Compound, Case, Functional, Remark, Core-level Sr 3d binding-energy shift (relative to the perfect crystal) [eV]
tetragonal TiSrO3, "interstitial hydrogen atom, charge +1, atom: Sr with 1 H at 2.43 Å and 12 O at 2.57 to 3.03 Å, 2.4 Å from the defect", HSE06 ΔSCF on r2SCAN geometries, "such values missed their lab check, which had only other elements", -0.06